Calculated properties

## Mo2AlNi (No. 65)
r2SCAN+rVV10 results
average vF: 4.342 10⁵ m/s
spin polarisation near the Fermi level: -19.32 %
maximum local spin moment: 0.358 μB

## Zr2AgCd (No. 123), on the lattice of Zr2AgZn
AM05 results
average vF: 4.117 10⁵ m/s

## TaAu (No. 129)
AM05 results
average vF: 5.084 10⁵ m/s

## Au2SbTe (No. 187)
r2SCAN+SOC results
remark: doubtful
average vF: 8.570 10⁵ m/s

## Cu3Au-type VPt3, +2% uniaxial strain along [111]
vdW-DF-cx results
remark: doubtful
average vF: 2.446 10⁵ m/s

## InAuAs2 (No. 10)
DFT-PBEsol results
remark: doubtful
average vF: 6.909 10⁵ m/s

## B2 MnPd, +2.4% biaxial strain in the (001) plane
DFT-PBEsol results
remark: not the ground state; doubtful
average vF: 5.734 10⁵ m/s
strain energy: -3.837 meV/atom

## dhcp Pd
DFT-r2SCAN results
average vF: 2.396 10⁵ m/s
free-carrier plasma energy averaged over all directions: 5.829 eV
Drude plasma frequency for light polarized in the basal plane: 6.346 eV
(ρλ)_avg over directions: 4.851 10⁻¹⁶ Ω m²
ρλ perpendicular to the c-axis: 4.181 10⁻¹⁶ Ω m²
ρλ product along [001]: 7.136 10⁻¹⁶ Ω m²
measured: Pd (Fm-3m): plasma energy = 5.5 eV, plasma energy = 6.5 eV (crystalline, Drude fit)

## Ni2CuGa (No. 123), +2.25% shear strain between [110] and [001]
DFT-r2SCAN results
remark: doubtful
average vF: 3.966 10⁵ m/s

## CaZrIr2 (No. 123), -4.5% biaxial strain in the (001) plane, other dimensions held
DFT-HSE06 results
remark: doubtful
average vF: 8.625 10⁵ m/s

## CrB-type ZrSi
HSE12s results
remark: doubtful
average vF: 5.552 10⁵ m/s

## L12 PtPd3 (No. 221), -2% biaxial strain in the (001) plane
SCAN results
remark: doubtful
average vF: 2.725 10⁵ m/s

## RuNi2Ag (No. 166), on the lattice of CoNi2Ag
r2SCAN-L results
remark: doubtful
average vF: 3.327 10⁵ m/s

## HfZnIn2 (No. 123)
DFT-HSE06 results
remark: doubtful
average vF: 8.320 10⁵ m/s

## RuIr3 (No. 47)
BEEF-vdW results
remark: doubtful
average vF: 5.180 10⁵ m/s

## Y2InS (R-3m)
DFT-PBEsol results
remark: doubtful
average vF: 4.533 10⁵ m/s

## YGaAl2 (No. 123)
DFT-HSE06 results
remark: doubtful
average vF: 7.253 10⁵ m/s

## TiTaWAl (No. 216)
DFT (LDA) results
average vF: 2.133 10⁵ m/s
Hill-averaged shear modulus GH: 60.11 GPa
Young's modulus E in the Hill approximation: 163.9 GPa
c11: 242.5 GPa
c12: 179.2 GPa
c44: 92.21 GPa

## ordered YTe0.5Se0.5 (No. 160)
r2SCAN+SOC results
remark: doubtful
average vF: 2.926 10⁵ m/s

## In2PtAg (P4/mmm)
r2SCAN-L results
remark: doubtful
average vF: 8.176 10⁵ m/s

## Sc2RuPd (No. 123), on the lattice of Sc2RuNi
DFT-HSE06 results
remark: doubtful
average vF: 7.135 10⁵ m/s

## RhPtZnCd (No. 47), on the lattice of RhPtZnIn
r2SCAN+D3(BJ)-ATM results
remark: doubtful
average vF: 5.871 10⁵ m/s

## Ru2ZrN (No. 65)
HISS results
remark: doubtful
average vF: 3.789 10⁵ m/s

## CaPtLi2 (No. 123)
optPBE-vdW results
remark: doubtful
average vF: 4.901 10⁵ m/s